compound	space group	case	functional	result
PtAu8Ag6	R-3	(10-11) surface plane, 11.7 Å film	HSE06	electronic density of states near the Fermi level (within about 0.2 eV) 0.216 states/eV per atom
Pd8ZnIn2	C2/m	(110) surface plane, 3.9 Å film	WC	electronic density of states near the Fermi level (within about 0.2 eV) 0.559 states/eV per atom
ScHfSn	-	(100) film, about 8 Å thick ({110} on the underlying tetragonal axes), with Lu for the outermost Sc	HSE06	electronic density of states near the Fermi level (within about 0.2 eV) 0.738 states/eV per atom
L10 NiFe	-	(110) surface plane, 5.2 Å film	PBEsol	electronic density of states near the Fermi level (within about 0.2 eV) 0.984 states/eV per atom; spin polarization P close to the Fermi level -64.71 %; maximum spin magnetic moment on a single atom 2.874 μ_B